{"compound": "amorphous Ga-Zn-O with Ga:Zn = 1:5", "system": "Zn atom (bonded to 4 O; to 3 O without the defect; 3.49 Å from the defect) at an O vacancy (charge 0; the missing O was bonded to 2 Ga and 1 Zn; nearest metals Ga at 1.6 Å, Ga at 1.8 Å, Zn at 2.5 Å, Zn at 3.0 Å and Zn at 3.4 Å)", "method": "r2SCAN meta-GGA", "remark": "such values missed their lab check; a learned potential made the glass; the sign means little, as η is near 1", "⁶⁷Zn C_Q [MHz]": 39.6, "asymmetry parameter η of the electric field gradient tensor": 0.95}
{"compound": "amorphous Ga-Zn oxide (Ga:Zn = 1:1)", "system": "Zn atom (bonded to 4 O; 3.69 Å from the defect) at an O vacancy (charge 0; the missing O was bonded to 2 Ga and 1 Zn; nearest metals Ga at 1.2 Å, Ga at 1.7 Å, Zn at 2.7 Å, Ga at 3.1 Å and Zn at 3.3 Å)", "method": "LAK on r2SCAN geometries", "remark": "such values missed their lab check; a learned potential made the glass", "⁶⁷Zn C_Q [MHz]": 27.0}
{"compound": "amorphous indium gallium zinc oxide with an atomic ratio of In:Ga:Zn = 2:1:3", "system": "Zn atom (bonded to 3 O and 1 H; to 4 O without the defect; 1.84 Å from the defect) at an O vacancy holding one H (charge -1; as H on metal; the missing O was bonded to 2 In and 2 Zn; nearest metals Zn at 1.7 Å, In at 1.8 Å, Zn at 2.0 Å, In at 2.4 Å and In at 3.5 Å)", "method": "LAK on r2SCAN geometries", "remark": "such values missed their lab check; a learned potential made the glass; it may ionize in a larger cell; metals trap two of the electrons, and in HSE06 such forms are almost never as stable as charge +1", "⁶⁷Zn C_Q [MHz]": 34.8}
{"compound": "amorphous In-Zn-O with In:Zn = 1:2", "system": "Zn atom (bonded to 4 O at 1.95 to 2.07 Å) (the lower in coupling of 2 such), pristine, quenched model 6", "method": "r2SCAN meta-GGA", "remark": "such values missed their lab check; a learned potential made the glass; the sign means little, as η is near 1", "⁶⁷Zn C_Q [MHz]": -16.0, "asymmetry parameter η of the electric field gradient tensor": 0.97}
{"compound": "amorphous In-Ga-Zn oxide (In:Ga:Zn = 1:3:6)", "system": "Zn atom (bonded to 5 O at 1.97 to 2.40 Å), defect-free, quenched sample 5", "method": "r2SCAN meta-GGA", "remark": "such values missed their lab check; a learned potential made the glass", "⁶⁷Zn C_Q [MHz]": 12.2, "asymmetry parameter η of the electric field gradient tensor": 0.36}
{"compound": "amorphous In-Zn-O with In:Zn = 1:5", "system": "Zn atom (bonded to 4 O at 1.94 to 2.00 Å), pristine, quenched model 5", "method": "HSE06 on r2SCAN geometries", "remark": "such values missed their lab check; a learned potential made the glass", "⁶⁷Zn C_Q [MHz]": 22.5}
{"compound": "amorphous Ga-Zn-O with Ga:Zn = 1:2", "system": "Zn atom (bonded to 4 O; 2.54 Å from the defect) at interstitial H (charge +1; as a hydroxyl; nearest metals Ga at 2.4 Å, Zn at 2.5 Å, Zn at 2.5 Å, Zn at 2.7 Å and Zn at 2.7 Å)", "method": "HSE06 on r2SCAN geometries", "remark": "such values missed their lab check; a learned potential made the glass; includes a lasting rearrangement of the glass", "⁶⁷Zn C_Q [MHz]": 30.5}